First-principles data

* clean W(110), bis(diethylamino)silane adsorbed on a full inhibitor layer of aniline (bound by aniline → C6H6N* + ½ H2; 2.7 per nm²), less one molecule per cell,, surface cell area 1.48 nm²: optB88-vdW//r2SCAN+rVV10 (remark: not checked against measurements) molecular adsorption energy (negative if bound) -2.01 eV
* clean (001) surface of C54-type TiSi2, MoO2Cl2 adsorbed on a full inhibitor layer of aniline (bound by aniline → C6H6N* + H*; 4.5 per nm²), less one molecule per cell,, at a gas pressure of 10 Pa, in a 1.57 nm² simulation cell: transition-state theory on rev-vdW-DF2//r2SCAN+rVV10 (remark: not checked against measurements; a ligand has nearly transferred in the adsorbed state; the slab has a lower form; with estimated vibrations) log10 θ_mol,eq (fractional, non-reactive) at 400 °C 0.0
* amorphous Al2O3 with 7.2 OH per nm², MoO2Cl2 adsorbed on a full inhibitor layer of trimethoxy(phenyl)silane (bound by SiPh(OMe)3 + H* → SiC8H11O2* + CH4O; 1.8 per nm²), less one molecule per cell,, 1.11 nm² cell: r2SCAN+rVV10 (remark: one patch of a glass that a learned potential made; the slab has a lower form) shortest adsorbate–surface Mo–O distance (Mo of the adsorbate, O of the surface) 2.18 Å, height of the precursor Mo atom above the topmost heavy atom of the undisturbed layer -1.2 Å, sum of the Bader net atomic charges over the adsorbed molecule -0.15 e
* clean Cu(111), RuO4 adsorbed on a full inhibitor layer of isopropanol (bound by iPrOH → C3H7O* + ½ H2; 3.4 per nm²), less one molecule per cell,, surface cell area 1.48 nm²: r2SCAN+rVV10 (remark: not checked against measurements; the inhibitors move aside, over an unknown barrier) molecular adsorption energy (negative if bound) -3.75 eV
* bare Ru(0001), H2O adsorbed on a full inhibitor layer of N,N-dimethylaniline (bound by PhNMe2 → C8H10N* + ½ H2; 1.9 per nm²), 1.57 nm² cell: transition-state theory on optB88-vdW//r2SCAN+rVV10 (remark: r2SCAN+rVV10 missed its lab check on layers' densities and losses) Arrhenius activation energy of molecular desorption at 250 °C 0.33 eV, log10(k_des/s⁻¹) for molecular desorption at 150 °C 10.6, log10(k_des/s⁻¹) for molecular desorption at 250 °C 11.4, log10(k_des/s⁻¹) for molecular desorption at 350 °C 11.9, log10(k_des/s⁻¹) for molecular desorption at 450 °C 12.2
* amorphous HfO2 with 6.7 OH per nm², reaction O-H* + HfCp(NMe2)3 → O-Hf(C5H5)(NMe2)2* + HNMe2 (HfCp(NMe2)3 = (cyclopentadienyl)tris(dimethylamido)hafnium) at a full inhibitor layer of 1,2,4-triazole (bound by triazole + OH* → C2H2N3* + H2O; 4.2 per nm²), 1.19 nm² cell: rev-vdW-DF2//r2SCAN+rVV10 (remark: not checked against measurements; a surface atom is drawn up, over an unknown barrier; from a constrained structure, not a true saddle; one patch of a glass that a learned potential made) apparent barrier (transition state vs. separated reactants) 1.63 eV, activation energy from the adsorbed state 2.43 eV, TS energy on the inhibited surface relative to that on the uninhibited surface, each at its best site 3.03 eV
* clean Pt(111), reaction [C4H7O]* + MoO2Cl2 → Cl* + [C4H7O]MoO2Cl* at a full inhibitor layer of butanal (bound by butanal → C4H7O* + ½ H2; 5.4 per nm²), less one molecule per cell,, surface cell area 1.67 nm²: rev-vdW-DF2//r2SCAN+rVV10 (remark: not checked against measurements; the reference layer relaxed to a lower form; the top may be a constrained point on the way into the layer) apparent barrier (transition state vs. separated reactants) 0.18 eV
* TiN (100), bare, reaction Y(MeCp)3 → Y(MeCp)2* + MeCp* (Y(MeCp)3 = tris(methylcyclopentadienyl)yttrium) at a full inhibitor layer of aniline (bound by aniline → C6H6N* + ½ H2; 4.5 per nm²), surface cell area 1.78 nm²: optB88-vdW//r2SCAN+rVV10 (remark: not checked against measurements; a surface atom is drawn up, over an unknown barrier; from a constrained structure, not a true saddle; its electronic state is in doubt) apparent barrier (transition state vs. separated reactants) 4.62 eV, activation energy from the adsorbed state 5.38 eV, TS energy on the inhibited surface relative to that on the uninhibited surface, each at its best site 5.32 eV
* amorphous SiO2 with 4.1 OH per nm², reaction O-H* + HfCl4 → O-HfCl3* + HCl at a full inhibitor layer of (tert-butyl)(dimethylamino)dimethylsilane (bound by SiMe2(tBu)(NMe2) + H* → SiC6H15* + C2H7N; 2.1 per nm²), 1.45 nm² cell, gas at 10 Pa: transition-state theory on rev-vdW-DF2//r2SCAN+rVV10 (remark: not checked against measurements; one patch of a glass that a learned potential made; the slab has a lower form; with estimated vibrations) Arrhenius activation energy of the reaction from the adsorbed state at 250 °C 0.75 eV, lg(k/s⁻¹) for the reaction starting from the adsorbed state, 250 °C 5.8, log10 of the reverse rate constant in s⁻¹ at 250 °C 11.4, decadic logarithm of the reaction probability per incident molecule at 250 °C -6.8
* Mo(C6H6)2-treated amorphous TiO2 (4.1 OH/nm², Mo(C6H6) adsorbed, C6H6 released), H2 adsorbed, at a gas pressure of 10 Pa, in a 1.46 nm² simulation cell: transition-state theory on r2SCAN+rVV10 (remark: not checked against measurements; one patch of a glass that a learned potential made; the precursor's own reaction is doubtful) log10 θ_mol,eq (fractional, non-reactive) at 250 °C -6.5
* hydroxylated hexagonal La2O3(0001) (10.0 OH/nm²), HfCl4 adsorbed on a full inhibitor layer of aniline (bound by aniline + OH* → C6H6N* + H2O; 3.3 per nm²), less one molecule per cell,, surface cell area 1.20 nm²: HSE06-D3(BJ)//r2SCAN+rVV10 (remark: not checked against measurements; the slab has a lower form; the surface has many forms, and lower ones may exist) molecular adsorption energy (negative if bound) -1.96 eV
* model native oxide of Mo: a-MoO3, 4.1 OH nm⁻², MoO2Cl2 adsorbed on a full inhibitor layer of acetic acid (bound by AcOH + OH* → C2H3O2* + H2O; 4.1 per nm²), less one molecule per cell,, at a gas pressure of 10 Pa, in a 1.46 nm² simulation cell: transition-state theory on rev-vdW-DF2//r2SCAN+rVV10 (remark: not checked against measurements; a structure isn't fully relaxed; one patch of a glass that a learned potential made; the reference layer relaxed to a lower form; with estimated vibrations) log10 θ_mol,eq (fractional, non-reactive) at 400 °C -10.4
* 4H-SiC(0001) slab with every top-layer silicon atom terminated by one hydrogen atom, reaction Si-H* + Ru(PhEt)(Et-chd) → Si-Ru(PhEt)(Et-chd·H)* (Ru(PhEt)(Et-chd) = (1-ethyl-1,4-cyclohexadiene)(ethylbenzene)ruthenium), surface cell area 0.98 nm²: optB88-vdW//r2SCAN+rVV10 (remark: r2SCAN+rVV10 missed its lab check on barriers; a lower path may exist; crowded by its periodic images; its electronic state is in doubt; on the hexagonally stacked one of this polytype's two terraces; the path was followed in a higher electronic state; the saddle may be that of another motion) activation energy from the adsorbed state 3.07 eV
* bare Co(0001), tetraisopropoxohafnium adsorbed, 1.47 nm² cell: optB88-vdW//r2SCAN+rVV10 (remark: not checked against measurements) molecular adsorption energy (negative if bound) -2.24 eV
* Si(100)-(2×1), with one H on each dimer atom, carrying the product of Si-H* + Ru(C6H6)(chd) → Si-Ru(C6H6)(chd·H)*, reaction Ru(C6H6)(chd·H)* + H2 → RuH(C6H6)* + chd·H2, surface cell area 1.18 nm²: HSE06-D3(BJ)//r2SCAN+rVV10 (remark: not checked against measurements) reaction energy to the fully separated products, referenced to the separated reactants -0.61 eV
* β-Si3N4(0001) with 6.0 OH and 6.0 NH per nm², carrying the product of O-H* + Mo(NtBu)2(NMe2)2 → O-Mo(NtBu)2(NMe2)* + HNMe2, reaction Mo(NtBu)2(NMe2)* + H2 → MoH(NtBu)2* + HNMe2, at a gas pressure of 10 Pa, in a 1.50 nm² simulation cell: transition-state theory on optB88-vdW//r2SCAN+rVV10 (remark: not checked against measurements; the precursor's own reaction is doubtful; the reference surface relaxed to a lower form; the slab has a lower form) log10 of the reverse rate constant in s⁻¹ at 250 °C 1.2, Ea,des of the gaseous product at 250 °C (Arrhenius) 0.92 eV, 250 °C desorption rate constant of the gaseous product, as log10(k/s⁻¹) 8.8, decadic logarithm of the reaction probability per incident molecule at 250 °C -17.0
* hydroxylated wurtzite ZnO(0001), with 5.6 bridging OH per nm², reaction O-[C3H9Si]* + HfCl4 → O-HfCl3* + [C3H9Si]Cl at a full inhibitor layer of (dimethylamino)trimethylsilane (bound by SiMe3(NMe2) + H* → SiC3H9* + C2H7N; 2.8 per nm²), less one molecule per cell,, 1.44 nm² cell: ωB97M-V//r2SCAN+rVV10 (remark: not checked against measurements; other bonds change too; the polar slab has an unscreened field) final-state energy with products adsorbed, relative to reactants at infinite separation -1.71 eV, reaction energy to the fully separated products, referenced to the separated reactants -1.52 eV
* θ-TaN(0001) with 1 ML NH on the next-layer N sites, MoCl5 adsorbed, surface cell area 0.89 nm²: transition-state theory on rev-vdW-DF2//r2SCAN+rVV10 (remark: not checked against measurements; crowded by its periodic images; includes a change of the surface's moments; its electronic state is in doubt; the adsorbed molecule is an ion) Arrhenius activation energy of molecular desorption at 250 °C 1.37 eV, log10(k_des/s⁻¹) for molecular desorption at 150 °C 0.5, log10(k_des/s⁻¹) for molecular desorption at 250 °C 3.7, log10(k_des/s⁻¹) for molecular desorption at 350 °C 5.8, log10(k_des/s⁻¹) for molecular desorption at 450 °C 7.3
* disordered RuO2/Ru(0001) with 3.8 OH nm⁻², a stand-in for ruthenium's native oxide, HfCl4 adsorbed on a full inhibitor layer of 3-hexyne (bound by hexyne → C6H10*; 0.6 per nm²), surface cell area 1.57 nm²: r2SCAN+rVV10 (remark: not checked against measurements; one patch of a glass that a learned potential made) molecular adsorption energy (negative if bound) -2.81 eV
* (2×1)-reconstructed Si0.5Ge0.5(100) with each dimer atom capped by one H, reaction Si-H* + HfCp(NMe2)3 → Si-Hf(C5H5)(NMe2)2* + HNMe2 (HfCp(NMe2)3 = (cyclopentadienyl)tris(dimethylamido)hafnium), surface cell area 1.22 nm²: r2SCAN+rVV10 (remark: one random arrangement of the alloy) dTS(H–N) of the bond formed in the reaction 1.34 Å, dTS(Hf–Si) of the bond formed in the reaction 4.49 Å, dTS(Si–H) of the bond cleaved in the reaction 1.82 Å, lower limit of the transition-state imaginary frequency 960 cm⁻¹
* amorphous WO3 with an OH density of 4.1 nm⁻², as a model of native W oxide, reaction Mo(PhEt)2 → C16H19Mo* + H* (by C-H scission; Mo(PhEt)2 = bis(ethylbenzene)molybdenum), surface cell area 1.46 nm²: optB88-vdW//r2SCAN+rVV10 (remark: r2SCAN+rVV10 missed its lab check on barriers; a lower path may exist; one patch of a glass that a learned potential made) apparent barrier (transition state vs. separated reactants) 1.32 eV
* AlN(0001), with NH2 on three in four of the top Al atoms and NH3 on the rest, carrying the product of Mo(MeCp)(CO)2(NO) → Mo(MeCp)(CO)(NO)* + CO, reaction Mo(MeCp)(CO)(NO)* + H2 → Mo(MeCp)(CO)(NO)(H2) (which leaves the surface), 1.00 nm² cell: optB88-vdW//r2SCAN+rVV10 (remark: not checked against measurements; the polar slab has an unscreened field) activation energy from the adsorbed state 0.88 eV, apparent barrier (transition state vs. separated reactants) 0.73 eV, final-state energy with products adsorbed, relative to reactants at infinite separation 0.01 eV, reaction energy to the fully separated products, referenced to the separated reactants 0.73 eV, energy cost of desorbing the volatile by-product 0.72 eV
* clean Ta(110), reaction MoF6 → MoF4* + F* + F* (in which further bonds part too), at a gas pressure of 10 Pa, in a 1.23 nm² simulation cell: transition-state theory on rev-vdW-DF2//r2SCAN+rVV10 (remark: this method missed its lab check on sticking probabilities; a higher saddle may lie on the way; a lower path may exist; from a constrained structure, not a true saddle; its electronic state is in doubt; other bonds change too; the adsorbed molecule has a nearly broken bond; the path was followed in a higher electronic state; with estimated vibrations) log10 of net reaction events per site per second at 150 °C, disregarding competing reactions 4.2, log10 of net reaction events per site per second at 250 °C, disregarding competing reactions 4.2, log10 of net reaction events per site per second at 350 °C, disregarding competing reactions 4.2, log10 of net reaction events per site per second at 450 °C, disregarding competing reactions 4.1